Calculated properties

When ZnCrO2 [Cmmm] is calculated with AM05, the net moment is 0.00 μB per atom. When CrRuFe2 [P4/mmm] (+0.8% uniaxial strain along [110]) is calculated with AM05+SOC (remark: doubtful), the net moment is 0.39 μB per atom. We ran PBEsol on Sr3Cr2S8 [R-3m] and found that its net moment is 0.15 μB per atom. We ran r2SCAN on NiPdPtCr [No. 10] (remark: not the ground state) and found that its net moment is 1.11 μB per atom. When NiPtCo4 [No. 187] is calculated with PBEsol, the net moment is 1.30 μB per atom. We ran optB86b-vdW+SOC on InNi2Co [No. 119] and found that its net moment is 0.47 μB per atom. When CoFeRu4Sc6 [No. 123] (uniaxial strain ∥ [100]: +1%) is calculated with PBEsol+SOC, the net moment is 0.12 μB per atom. We ran MS1 on Rh3Fe2Ge [No. 164] (in the Fe2Co3Ge lattice) and found that its net moment is 1.27 μB per atom.